Compound; System; Method; Remark; Change in vacuum level on adsorption (after minus before) [eV]
surface-hydroxylated m-HfO2(-111) (2.3 OH_t and 2.3 OH_br per nm²); intact adsorbed NbCl5, coverage 0.76 per nm²; r²SCAN on r²SCAN+rVV10 geometries; a bond of the surface opens; 0.59